First-principles data

With r2SCAN, we obtain for SrNiH₆ (#166) (remark: the crystal is unstable) a reaction energy for H₂ evolution of -0.67 eV per molecule. Calculations on Rb₂Mg₃H₈ (#166) with r2SCAN (remark: the crystal is unstable) yield a reaction energy for H₂ evolution of 0.14 eV per molecule. With r2SCAN, we obtain for Ca3Ni2H9 (P-3m1) (remark: the crystal is unstable) a reaction energy for H₂ evolution of 0.49 eV per molecule. Calculations on Li₂MgH₄ (#65) with r2SCAN (remark: the crystal is unstable) yield a reaction energy for H₂ evolution of 0.53 eV per molecule.